MnNi3Ga in No. 65; r2SCAN meta-GGA; formation energy: -0.3 eV per atom
chalcopyrite BeSnAs2 in No. 122, pair: Be Sn; PET-MAD, in a cluster expansion on structures that the potential relaxed and DFT didn't; disordering temperature by a learned potential's cluster expansion: 1640 K; temperature of full disorder by a learned potential's cluster expansion: 1660 K; share of antisites at 1000 K by a learned potential's cluster expansion: 0.0 %; ordering energy by a learned potential's cluster expansion: 86 meV per atom
Fe2HfAl(110) slab in No. 225; r2SCAN meta-GGA; surface energy: 2.0 J/m²
spinel Y2CdSe4 in No. 227; r2SCAN+rVV10; volume: 28 Å³ per atom
BaBi4O9 in No. 13; HSE06 hybrid DFT; calculated band gap: 1.9 eV
Ga4GeSb2Se in I-42m; the study of doping limits (r2SCAN+rVV10, against HSE06's band edges); n-type doping limit below the conduction-band bottom: 0.40 eV; p-type doping limit above the valence-band top: 0.08 eV; lower doping limit: 0.08 eV
Ti3O(PO4)3 in No. 11; r2SCAN meta-GGA; density: 2.99 g/cm³; energy above competing phases: 37 meV/atom; cohesive energy: 6.01 eV/atom
SiAs4Se8 in No. 216; r2SCAN+rVV10; formation energy: -0.2 eV per atom
Li3Zn2SbO6(110) slab in No. 12; r2SCAN meta-GGA; surface energy: 1.0 J/m²
Rb3BiSe3 in No. 198; r2SCAN+rVV10; magnetic moment: 0.0 μB per atom
La6Au2C in P21/c; r2SCAN meta-GGA; magnetic moment: 0.0 μB per atom
GaAlSb2 in R3m, (11-20) surface; HSE06, as a correction to r2SCAN+rVV10; ionisation energy by HSE06: 4.95 eV; electron affinity by HSE06: 3.74 eV
Mo3Cr13 in No. 38; r2SCAN meta-GGA; magnetic moment: 0.0 μB per atom
FeCo4(210) slab in No. 87; r2SCAN meta-GGA; work function: 4.6 eV
C3A(001) slab in No. 139; r2SCAN+rVV10; semilocal electron affinity: 1.25 eV; semilocal ionisation energy: 4.45 eV
NdCo2Ge2 in I4/mmm, (103) surface; r2SCAN meta-GGA; surface energy: 1.2 J/m²
CaAg2Zn3 in No. 191, neutral Ca-site vacancy; DFT (PBEsol); change of the net moment by a vacancy: 0.00 μB
Sn2Si2O7 in No. 2; r2SCAN meta-GGA; bulk modulus: 102 GPa
RbTlHfSe3 in No. 11; r2SCAN+rVV10; density: 6.71 g/cm³; energy above competing phases: 0 meV/atom; cohesive energy: 4.29 eV/atom
InAlS3 in P61; r2SCAN meta-GGA; magnetic moment: 0.0 μB per atom
Li2BrCl in P3m1, neutral Li vacancy; r2SCAN meta-GGA; change of the net moment by a vacancy: 1 μB
Pb2Bi2Po5 in No. 164; HSE06 hybrid DFT (remark: without spin-orbit coupling); calculated band gap: 0.4 eV
Ir7VN16 in No. 1; r2SCANh; density: 12.41 g/cm³; energy above competing phases: 353 meV/atom
AgTeO3 in P21/m; HSE06 hybrid DFT; calculated band gap: 2.7 eV